First-principles data

[HSE06] TaIrCo (P63/mmc) (remark: doubtful: it includes the strain energy of another functional's geometry): heat of formation = -0.35 eV per atom
[r2SCAN] TiV6Mn2 (C2/m): heat of formation = -0.08 eV per atom
[LDA] Mg3YCu3 (P6_3/m) (remark: doubtful: it includes the strain energy of another functional's geometry): heat of formation = -0.07 eV per atom
[optB88-vdW] LaPdGaAl2 (Imm2) (remark: doubtful: it includes the strain energy of another functional's geometry): heat of formation = -0.73 eV per atom
[PBEsol] LiTaO2 (P63/mmc): heat of formation = -2.49 eV per atom
[OFR2] Ta12Ir3Rh (Fm-3) (remark: doubtful: it includes the strain energy of another functional's geometry): heat of formation = -0.45 eV per atom
[rVV10] NbSn2Te4Se2 (C2/m): heat of formation = -0.25 eV per atom
[PBEsol] SnCd2HgS4 (I-4): heat of formation = -0.39 eV per atom
[PBEsol] In3Ga5P8 (Fmm2): heat of formation = -0.31 eV per atom
[rVV10] PtTeSeS3 (P-1): heat of formation = -0.18 eV per atom
[SCAN+rVV10] ScZrBi (P4/nmm) (remark: doubtful: it includes the strain energy of another functional's geometry): heat of formation = -0.64 eV per atom
[LDA] VNi5 (C2/m) (remark: doubtful: it includes the strain energy of another functional's geometry): heat of formation = -0.19 eV per atom
[r²SCAN+rVV10] BaAsF (C2/m): heat of formation = -2.51 eV per atom
[LDA] Pd2AuBi4 (R-3m) (remark: doubtful: it includes the strain energy of another functional's geometry): heat of formation = -0.15 eV per atom
[HSE06] Co2Ni2PdPt5Cu6 (P1) (remark: doubtful: it includes the strain energy of another functional's geometry): heat of formation = -0.15 eV per atom
[r2SCAN] Pd4Bi3 (I4/mmm): heat of formation = -0.20 eV per atom
[r2SCAN] Pt4BiSb3Se4 (Cm): heat of formation = -0.44 eV per atom
[LDA] YHSe2 (P2_1/m), two-dimensional crystal, 1 ML (remark: doubtful: it includes the strain energy of another functional's geometry): heat of formation = -1.15 eV per atom
[MS-PBEl] ZrIrSn (Pnma) (remark: doubtful: it includes the strain energy of another functional's geometry): heat of formation = -0.66 eV per atom
[rev-vdW-DF2] LaPdSi2 (Cmcm) (remark: doubtful: it includes the strain energy of another functional's geometry): heat of formation = -0.83 eV per atom
[r2SCAN] Y3PBi2 (P-3m1) (remark: doubtful: it includes the strain energy of another functional's geometry): heat of formation = -1.33 eV per atom
[LDA] CaSn2Bi2 (R-3m) (remark: doubtful: it includes the strain energy of another functional's geometry): heat of formation = -0.30 eV per atom
[HSE06] MgY2Sc (P4/mmm) (remark: doubtful: it includes the strain energy of another functional's geometry): heat of formation = -0.05 eV per atom
[PET-OMat-S (machine-learned potential)] Sn3SbBi3 (P-1): heat of formation = 0.06 eV per atom
[r²SCAN+SOC] ZrPdGe (P21/m) (remark: doubtful: it includes the strain energy of another functional's geometry): heat of formation = -0.95 eV per atom
[SG4] Mg2AuGaSe4 (I-42m) (remark: doubtful: it includes the strain energy of another functional's geometry): heat of formation = -0.69 eV per atom
[r2SCAN] Ti2V2Si2C (Cm): heat of formation = -0.50 eV per atom
[HSE06] Cs2PdSe2 (Pbam): heat of formation = -1.03 eV per atom
[MACE-MPA-0 (machine-learned potential)] KTlO (C2/m): heat of formation = -1.06 eV per atom
[PBEsol] CaFeC (P4/nmm): heat of formation = -0.20 eV per atom
[OFR2] SrIr4Ga2Ge4 (I-42m) (remark: doubtful: it includes the strain energy of another functional's geometry): heat of formation = -0.54 eV per atom
[r²SCAN+D3(BJ)] ThOHCl (R-3m): heat of formation = -2.62 eV per atom